compound	symmetry	system	theory	remark	work function [eV]
Ni2Zr2Ge3	Cmcm, #63	(010) slab, 8.5 Å film	HSE06	-	4.3
CrAl12	Im-3, #204	(001) slab, 7.5 Å film	LDA	-	4.0
Ca3Mg4	P63/m	(0001) surface, 5.4 Å film	PBEsol	-	3.2
CaRuRhAs2	I-4m2, #119	(100) slab, 4.1 Å film	r2SCAN	-	4.6
Y4PdCu2Zn	R-3m, #166	(11-20) slab, 9.8 Å film	r2SCAN	-	3.3
Mn5Fe	-	(010) film, about 11 Å thick, with V for the outermost Mn	PBEsol	-	5.1
RhCo3Pt	-	(11-20) film, about 8 Å thick, with Ni for the outermost Rh	HISS	-	4.3
V5Sn	Cmmm, #65	(100) slab, 6.5 Å film	v2-sregTM	-	4.9
NaCa3Bi2H	Immm	(100) surface, 6.9 Å film	HSE06	-	3.5
La2Pt6Zn	-	(0001) film, about 12 Å thick (on the ordered crystal's own axes), with Pd for the outermost Pt	r2SCAN	-	4.5
YbGa2Al2	I4/mmm, #139	(100) slab, 8.3 Å film	rVV10	-	4.2
MgAgBi	-	(110) film, about 12 Å thick, with Hg for the outermost Ag	optB88-vdW	-	3.9
WRh3	I4/mmm, #139	(100) slab, 3.8 Å film	HSE06	-	4.7
Pd3Ni2	C2/c, #15	(110) slab, 8.2 Å film	HSE06	-	4.6
Tb2Fe2CSi2	C2/m, #12	(010) slab, 5.8 Å film	PBEsol	-	4.0
Hf3RhPd2Al3	P-62m, #189	(10-10) slab, 18.6 Å film	r2SCAN+D3(BJ)-ATM	-	4.0
Cu7Zn2Ga2	Imm2, #44	(010) slab, 16.2 Å film	HSE06	-	4.3
V2WMo2	R-3m, #166	(0001) slab, 8.9 Å film	r2SCAN	-	4.0
TiPdCuIn	F-43m, #216	(110) slab, 4.4 Å film	HSE06	-	4.2
La2PdAgGe2	P-6m2, #187	(11-20) slab, 6.6 Å film	WC	-	3.5
Co3Pt4Ni2	-	(100) film, about 8 Å thick (on the ordered crystal's own axes), with Cu for the outermost Pt	HSE06	-	4.2
SnBiSbTe4	-	Pb incorporated on the Bi sublattice (Pb_{Bi}) in a sheet, 1 in 4	SG4	-	4.9
TiFePt2	I4/mmm, #139	(100) slab, 5.8 Å film	WC	doubtful	4.3
Ba4PoI4	C2/m, #12	(001) slab, 10.4 Å film	PBEsol	-	2.5